DFT results

A neutral Na vacancy (6-fold site) in Na3AlP2 [C2/c] (24-atom cell, from the pure elements) was studied in PBE (remark: doubtful: it includes the strain energy of another functional's geometry), where its E_form equals 1.67 eV.

Si substituting for B (site 2 of 2) in Al2BAs3 [P3m1] (1 in 6) was studied in PBE (remark: doubtful: it includes the strain energy of another functional's geometry), where its substitutional energy equals -0.93 eV.

A neutral vacant N site (site 8 of 16) in GeN4Si2 [P1] (28-atom cell, from the pure elements) was studied in r²SCAN (remark: doubtful), where its E_form equals 4.76 eV.

Within PBEsol, the InN5Sc4 (110) surface [I4/mmm] (6.8 Å film) is found to have an electron affinity (EA) of 2.93 eV.

Within PBE+rVV10L, Al3GaIn4S4Se4 [Pm] (remark: doubtful: it includes the strain energy of another functional's geometry) is found to have a ΔHf of -0.60 eV per atom.

A neutral vacant Se site in a sheet of S2Se2SnZr (36-atom cell, from the pure elements) was studied in PET-OMat-S (machine-learned potential), where its E_form equals 0.80 eV.

the N5Sc3Y2 (110) surface [I4/mmm] (4.7 Å film) was studied in PBEsol, where its specific surface energy equals 1.12 J/m^2.

Within LDA, the GePbSSe (100) surface [Pmn21] (8.1 Å film) is found to have an electron affinity (EA) of 4.19 eV.

Within PBEsol, the Ga3Os (001) surface [P42/mnm] (13.5 Å film) is found to have an average distance from each atom to its closest neighbor of 2.461 angstrom, a height difference between the highest and lowest nuclei in the film of 13.04 angstrom and a smallest interatomic separation of 2.428 angstrom.

the Ba2OS (11-20) surface [R-3m] (4.1 Å film) was studied in PBE+D3(BJ), where its specific surface energy equals 0.63 J/m^2.

Within r²SCAN, a neutral vacant Al site (site 1 of 2) in Al4Ni3 [P-1] (35-atom cell) is found to have a near-Fermi-level density of states (DOS, window half-width ≈ 0.4 eV) of 0.496 states/eV per atom.

A neutral Ta-on-Ti antisite (site 1 of 2) in TaTi3N4 [P-3m1] (32-atom cell) was studied in PBE, where its mean radial shift ⟨Δr⟩ of the defect's first neighbours (negative if inward) equals 0.003 angstrom and its maximum host-atom displacement equals 0.053 angstrom.

AlGa4N3P2 [R3m] was studied in PBEsol, where its cell length a equals 3.415 angstrom and its unit-cell parameter c equals 42.62 angstrom.

The (100) surface of ZrNiGe2 [Pmn21] (5.9 Å film) was studied in PBE, where its work function φ equals 4.15 eV.

Ta2NbN3 [P-62c] was studied in TPSS, where its near-Fermi-level density of states (DOS, window half-width ≈ 0.4 eV) equals 0.112 states/eV per atom.

Within PBE, the F2HNa3 (001) surface [C2/m] (19.0 Å film) is found to have a valence band maximum below the vacuum level of 4.62 eV.